Q: What does r²SCAN give for a (001)-oriented RhPtPd<sub>4</sub> surface (#12) (8.4 Å thick)?
A: The electron work function is 5.24 eV.

Task: estimate the PET-OMAD-S (machine-learned potential) result for a neutral vacant Pb site in Rh<sub>3</sub>InPbS<sub>2</sub> (#166) (28-atom supercell, referenced to the pure elements).
Answer: formation energy 2.08 eV

Q: What does PBEsol give for a neutral Cu-on-Sc antisite (next to 3 Cu, 4 Ni and 1 Pd) in Sc4PdNi2Cu (R-3m) (32-atom cell, from the pure elements)?
A: The formation energy is 1.17 eV.

Q: What does WC give for Heusler NbCo<sub>2</sub>Ga?
A: The N(E) within ~0.4 eV of E<sub>F</sub> is 0.485 states/eV per atom, the spin polarization P close to the Fermi level is 15.33 %, the max. atomic spin moment m<sub>s</sub> is 0.973 Bohr magnetons, the E<sub>MAE</sub> (easy axis > 0) is 0.000 meV/atom, the magnetocrystalline anisotropy constant K (K > 0 for an easy axis) is 0.000 MJ/m³ and the orbital magnetic moment of the most magnetic element is 0.038 Bohr magnetons.

Q: What does PBEsol give for CaLa<sub>2</sub>CBi (#123)?
A: The formation enthalpy is -0.51 eV atom⁻¹.

Q: What does r²SCAN give for a (001)-oriented Pb<sub>2</sub>RuBiO<sub>6</sub> surface (#14) (4.2 Å thick) (remark: not the ground state)?
A: The total magnetic moment per atom is 0.10 Bohr magnetons per atom.

Q: What does r2SCAN+rVV10+SOC give for Pb substituting for Hf in Hf<sub>2</sub>GaN (#166) (1 in every 14 substituted) (remark: doubtful: it includes the strain energy of another functional's geometry)?
A: The substitutional energy is 3.25 eV.

Task: estimate the LDA result for a neutral vacant Ba site in Ba<sub>2</sub>TiNbO<sub>6</sub> (#225) (40-site supercell).
Answer: N(E) within ~0.4 eV of E<sub>F</sub> 0.170 states/eV per atom

Task: estimate the PBEsol result for Zn substituting for Ga (next to 1 Fe and 10 Ga) in MnFeGa<sub>12</sub> (#38) (1 in every 24 substituted) (remark: doubtful: the cells may differ in a second way, such as a distortion that only some of them made, so their differences needn't come from the stated change).
Answer: substitutional energy -0.25 eV

Task: estimate the r²SCAN result for O substituting for N (next to 3 Ta and 3 W) in TaW3N4 (P-6m2) (1 in 16) (remark: doubtful: the cells may differ in a second way, such as a distortion that only some of them made, so their differences needn't come from the stated change).
Answer: N(E) within ~0.4 eV of E<sub>F</sub> 0.372 states/eV per atom

Task: estimate the r2SCAN+SOC result for Pd<sub>3</sub>Te (#82).
Answer: calculated bandgap energy 0.00 eV
As measured, Pd3Te (phase not stated) has a band gap of 0 eV (a metal, no gap).

Q: What does HISS give for the (100) surface of BaCu2Sb2 (P4/nmm) (4.6 Å film)?
A: The calculated bandgap energy is 0.00 eV.

Task: estimate the PBEsol result for the (110) surface of SrZrPd2 (P4/mmm) (4.8 Å film).
Answer: electron work function 2.94 eV

Q: What does r²SCAN give for K<sub>2</sub>YSbTe<sub>4</sub> (#10)?
A: The calculated widest band gap in the vicinity of the Fermi level is 1.477 eV and the calculated occupied-unoccupied gap is 1.477 eV.

Q: What does HISS give for a (11-20)-oriented iron cyanamide surface (#194) (7.6 Å thick) (remark: not the ground state)?
A: The max. atomic spin moment m<sub>s</sub> is 3.541 Bohr magnetons.

Q: What does PBEsol give for YScIn2N4 (P4mm)?
A: The V/N is 12.7 Å³/atom.

Q: What does MS0 give for a neutral Ta interstitial in VTaCSi (P-3m1) (32-atom cell)?
A: The N(E) within ~0.4 eV of E<sub>F</sub> is 0.432 states/eV per atom.

Q: What does PBEsol give for a (110)-oriented ordered In<sub>0.5</sub>Ga<sub>0.5</sub>Sb surface (#26) (11.6 Å thick) (remark: doubtful: the k-mesh, or the interpolation on it, may be too coarse)?
A: The E<sub>surf</sub> is 0.43 J/m2.

Q: What does vdW-DF2 give for fcc neptunium dihydride (remark: not the ground state)?
A: The total magnetic moment per atom is 1.35 Bohr magnetons per atom.

Task: estimate the PBEsol result for a (100)-oriented Pd<sub>2</sub>Au<sub>3</sub>In<sub>8</sub> surface (#65) (9.2 Å thick).
Answer: calculated bandgap energy 0.00 eV

Q: What does r2SCAN+D3(BJ) give for a P-for-Se substitution (P_{Se}) (site 4 of 4) in Mo3ReSe8 (Imm2) (1 of 16 replaced)?
A: The N(E) within ~0.4 eV of E<sub>F</sub> is 0.192 states/eV per atom.

Q: What does r2SCAN+rVV10 give for the (10-10) surface of ZrTi5 (P-62m) (17.7 Å film)?
A: The electron work function is 3.31 eV.

Q: What does HSEsol give for a (10-10)-oriented Fe<sub>6</sub>SiGe<sub>2</sub> surface (#189) (16.7 Å thick)?
A: The electron work function is 4.62 eV.

Task: estimate the r²SCAN result for the (10-10) surface of CrIr2 (P-62m) (12.4 Å film).
Answer: N(E) within ~0.2 eV of E<sub>F</sub> 0.903 states/eV per atom, spin polarization P close to the Fermi level 23.46 % and max. atomic spin moment m<sub>s</sub> 3.196 Bohr magnetons